r²SCAN+rVV10//rev-vdW-DF2 predicts that CH2C(CH)O(a) → CH2C(C)O(a) + H(a) on the Ru(10-11) facet (remark: not checked against measurements) has a reaction energy for separately adsorbed reactants and products of -0.64 eV.